Simulation summary

We ran HSE on rhombohedral Pd$_{3}$As$_{2}$S$_{6}$ in R3 and found that its calculated energy band gap is 1.8 eV. We ran HSE on triclinic Pb$_{3}$YbSn$_{2}$S$_{8}$ in P1 and found that its calculated energy band gap is 1.3 eV. We ran HSE on hexagonal NaTaO$_{2}$ in P6$_{3}$/mmc and found that its calculated energy band gap is 2.4 eV. We ran HSE on Al4Si4C7 in R-3m and found that its calculated energy band gap is 1.6 eV. We ran r2SCAN+U+rVV10 on monoclinic CoSbF$_{6}$ in P2$_{1}$ and found that its calculated energy band gap is 3.7 eV. When monoclinic iron(IV) fluoride (FeF$_{4}$) in P2$_{1}$/c is calculated with r2SCAN+U, the calculated energy band gap is 1.8 eV. When In2WO6 in Pbcn (no spin) is calculated with r2SCAN+rVV10, the calculated energy band gap is 3.0 eV. We ran r²SCAN on Ti2W7Fe in P4/mmm and found that its calculated energy band gap is 0.0 eV. We ran HSE on Zn2Ga3MoO8 in P4322 and found that its calculated energy band gap is 2.1 eV. We ran HSE on orthorhombic Mn(SH)Br in Pmn2$_{1}$ and found that its calculated energy band gap is 3.7 eV. We ran HSE on orthorhombic trizinc bis(orthophosphate) (Zn$_{3}$(PO$_{4}$)$_{2}$) in Cmce and found that its calculated energy band gap is 5.2 eV. We ran HSE on rhombohedral B$_{3}$PS$_{2}$ in R3m and found that its calculated energy band gap is 2.0 eV.